Simulation summary

Sr2Au5Al5 in Pmmm, Cu substituting for Au (next to 6 Al), 1 in 10
functional: DFT-PBEsol
energy of substitution: 0.79 eV

TiSiC2 in P-4m2, (100) surface, 7.9 Å film
functional: HSE12s
ionization energy: 4.74 eV

PtPd5GeSi2 in Amm2, (010) surface, 16.7 Å film
functional: DFT-HSE06
electron work function: 4.65 eV

Pt$_{2}$Ni$_{3}$Si$_{2}$ in C2/m
functional: r²SCAN-L
volume per atom: 12.6 Å^3/atom

W3CoB3 in Cmcm, neutral Co vacancy, 42-atom cell
functional: r²SCAN+rVV10
density of states within about 0.4 eV of the Fermi energy: 0.359 states/eV per atom

RbSc$_{5}$Te$_{8}$ in C2/m, neutral Te-site vacancy (site 2 of 4), 28-atom simulation cell
functional: DFT-PBEsol
remark: doubtful: it relaxed to a cell whose proportions differ from the given one's by over 8%
net μ$_{spin}$ per cell: 1.122 Bohr magnetons
highest spin magnetic moment among all atomic sites: 0.101 Bohr magnetons

Mg2Pb3Se3S2 in Imm2
functional: DFT-r2SCAN
mass density: 6.441 g/cc
average nearest-neighbour interatomic distance: 2.780 Å
unit cell dimension a: 4.055 Å
cell length b: 5.929 Å
c lattice constant: 20.83 Å
mean interatomic distance between sulfur and its 6 nearest neighbouring atoms: 2.917 Å

LaCuP in Cmcm
functional: PET-OMat-S (machine-learned potential)
volume per atom: 20.1 Å^3/atom

Ga$_{6}$N$_{2}$P$_{3}$As in P3m1, neutral N-site vacancy (site 1 of 2), 36-atom simulation cell
functional: HSEsol
calculated energy gap between occupied and unoccupied states: 0.000 eV
highest spin magnetic moment among all atomic sites: 0.071 Bohr magnetons

(110) WPtNi surface in I4mm, thickness t = 7.7 Å
functional: DFT-r2SCAN
electron work function: 4.87 eV

HfSb2 in Pnnm, (010) surface, 3.7 Å film
functional: HISS
electron work function: 4.06 eV

(100) BaGa$_{3}$Al surface in I4mm, thickness t = 6.8 Å
functional: MACE-MPA-0 (machine-learned potential)
surface energy σ: 0.61 J m-2

MgPtSi in Pnma, Al-on-Si substitution, 1 of 16 replaced
functional: r²SCAN+D3(BJ)+SOC
density of states within about 0.4 eV of the Fermi energy: 0.274 states/eV per atom

Y$_{2}$Ni$_{3}$TiGe$_{4}$ in P$\bar{4}$m2, Pd-on-Ni substitution (8-fold site), 1 of 12 replaced
functional: DFT-HSE06
density of states within about 0.4 eV of the Fermi energy: 0.327 states/eV per atom

Te$_{2}$Se in R3m, nanosheet, 1 layer thick
functional: HSE06+D3(BJ)
remark: doubtful
E$_{vac}$ − E$_{CBM}$: 4.81 eV

Mn$_{2}$CuGe in P4/mmm, neutral Mn-on-Ge antisite defect, 32-atom simulation cell
functional: DFT-r2SCAN
density of states within about 0.4 eV of the Fermi energy: 0.684 states/eV per atom
spin polarization near E$_{F}$: -37.63 %
net μ$_{spin}$ per cell: 57.71 Bohr magnetons
highest spin magnetic moment among all atomic sites: 3.730 Bohr magnetons

SrB$_{2}$MnO$_{6}$ in R$\bar{3}$, neutral interstitial Mn, 40-atom cell, μ$_{i}$ = μ$_{i}$(pure element)
functional: DFT-PBEsol
E$_{f}$: 2.74 eV

MnIr3 in I4/mmm, neutral Ir-on-Mn antisite, 32-atom cell
functional: DFT-r2SCAN
density of states within about 0.4 eV of the Fermi energy: 0.822 states/eV per atom
spin polarization near E$_{F}$: 2.43 %
net μ$_{spin}$ per cell: 3.001 Bohr magnetons
highest spin magnetic moment among all atomic sites: 3.587 Bohr magnetons

NiWP$_{2}$ in P6$_{3}$/mmc
functional: r²SCAN+rVV10
calculated band gap: 0.00 eV

(110) Sc$_{4}$HfPd$_{5}$ surface in P4/mmm, thickness t = 9.2 Å
functional: HSEsol
calculated band gap: 0.00 eV

Pb5STe4 in R-3m, (11-20) surface, 4.5 Å film
functional: DFT-PBEsol
ionization energy: 4.71 eV

YbPb$_{3}$ in Pm$\bar{3}$m
functional: HISS+SOC
density of states within about 0.2 eV of the Fermi energy: 0.333 states/eV per atom

(10$\bar{1}$0) Rb$_{2}$LiCrBr$_{6}$ surface in P$\bar{3}$m1, thickness t = 6.3 Å
functional: DFT (LDA)
calculated band gap: 1.32 eV

Ba$_{3}$CrN$_{3}$ in P6$_{3}$/m, C-on-N substitution, 1 of 12 replaced
functional: WC
remark: doubtful: it includes the strain energy of another functional's geometry
energy of substitution: 2.94 eV

(10$\bar{1}$0) Y$_{3}$NiCu$_{2}$Al$_{3}$ surface in P$\bar{6}$2m, thickness t = 6.0 Å
functional: HSEsol
calculated band gap: 0.00 eV

Mn$_{3}$Si (trimanganese silicide) in Pmmn
functional: DFT-r2SCAN
density of states within about 0.2 eV of the Fermi energy: 0.585 states/eV per atom
spin polarization near E$_{F}$: -11.40 %
highest spin magnetic moment among all atomic sites: 2.498 Bohr magnetons
measured: Mn3Si (Heusler type, Fm-3m): ordered moment 2 μB (for Mn, Mn I site, approximate)

YFBr$_{2}$ in Immm, nanosheet, 3 monolayers
functional: rev-vdW-DF2
E$_{vac}$ − E$_{CBM}$: 4.05 eV

PtAgCu$_{2}$ in I4/mmm, Ni-on-Cu substitution, 1 of 16 replaced
functional: DFT-PBEsol
energy of substitution: 0.37 eV

BaBPO5 in P3121, F substituting for O (next to 1 B and 1 P), 1 in 15
functional: DFT-HSE06
unit cell dimension a: 7.190 Å
c lattice constant: 7.068 Å
⟨d$_{NN}$⟩ (dopant site, 2-fold coordination): 1.990 Å
ΔV$_{atom}$/V$_{atom}$: 2.220 %

Mg$_{14}$InSn in P4/mmm, neutral interstitial Mg, 32-atom cell, μ$_{i}$ = μ$_{i}$(pure element)
functional: DFT-r2SCAN
E$_{f}$: 2.07 eV

Cd$_{3}$Zn$_{3}$SSe$_{5}$ in P3m1, neutral Cd-site vacancy (site 3 of 3), 36-atom cell, μ$_{i}$ = μ$_{i}$(pure element)
functional: DFT-PBEsol
remark: doubtful
E$_{f}$: 2.89 eV

NaAlI$_{4}$ (sodium aluminum iodide) in I$\bar{4}$, (100) face, thickness t = 14.3 Å
functional: DFT (LDA)
calculated lowest direct bandgap: 3.626 eV